First-principles data

MgFe₂O₃ (C2/m), at 4.5 gigapascals | r2SCAN meta-GGA (remark: not the ground state) | net magnetic moment 0.00 μB per atom
CrPt₂Pd (P4/mmm) | DFT (PBEsol) | net magnetic moment 0.64 μB per atom
GdCuOSe (P4/nmm), +0.75% uniaxial strain parallel to [100] | r2SCAN meta-GGA | net magnetic moment 1.75 μB per atom
CrHfAs₂ (P3̄m1), biaxial ε∥ = -1%, (0001) plane | DFT (PBEsol) | net magnetic moment 0.00 μB per atom
Cs₃CuF₆ (P1̄), at 4 gigapascals | HISS | net magnetic moment 0.20 μB per atom
TiV₂MoO₆ (R3), biaxial ε∥ = -2.4%, (112̄0) plane | MS-B86bl (remark: doubtful) | net magnetic moment 0.20 μB per atom
HfCo₂Cu (P4/mmm), lattice parameters set to HfRh₂Cu values | DFT (PBEsol) | net magnetic moment 0.20 μB per atom
CoPtNi (Imm2) | r2SCAN meta-GGA | net magnetic moment 1.04 μB per atom
Gd₆Ga₂CO (Fm3̄m) | HSE06 hybrid DFT | net magnetic moment 4.36 μB per atom
Ba₂OsInO₆ (Fm3̄m) | HSE06 hybrid DFT (remark: not the ground state) | net magnetic moment 0.30 μB per atom
Mn₂Ge (P6₃/mmc), biaxial ε∥ = -0.5%, (0001) plane | rev-vdW-DF2 | net magnetic moment 1.37 μB per atom
CoCu (Pm3̄m) | r²SCAN+rVV10 | net magnetic moment 0.89 μB per atom
RbCeS2 (R-3m) | PBEsol+SOC | net magnetic moment 0.24 μB per atom
CoCu₅ (P2/m) | r²SCAN+rVV10 | net magnetic moment 0.30 μB per atom
K₃Pr₂YS₆ (C2/m) | r2SCAN meta-GGA | net magnetic moment 0.33 μB per atom
CoGe₂ (Pnnm), lattice parameters set to IrGe₂ values | GAM | net magnetic moment 0.30 μB per atom
Mn₃PtN (P4̄m2) | rev-vdW-DF2 | net magnetic moment 0.00 μB per atom
CoTiNi₂N (P4/mmm) | PBEsol+SOC (remark: doubtful) | net magnetic moment 0.00 μB per atom
Co₅Al₄Si (P4/mmm) | DFT (PBEsol) | net magnetic moment 0.11 μB per atom
MnCo₃Ga₄ (P4/mmm), +3% uniaxial strain parallel to [001] | LDA (VWN) | net magnetic moment 0.29 μB per atom
MnWF₆ (R3̄) | DFT-LDA | net magnetic moment 0.38 μB per atom
MnTe (Cmc2₁), biaxial ε∥ = -1.2%, (100) plane | DFT (PBEsol) | net magnetic moment 0.00 μB per atom
VIr (Pm3̄m) | LAK | net magnetic moment 0.96 μB per atom
NiSiO₃ (R3̄), -1.5% uniaxial strain parallel to [0001] | WC | net magnetic moment 0.40 μB per atom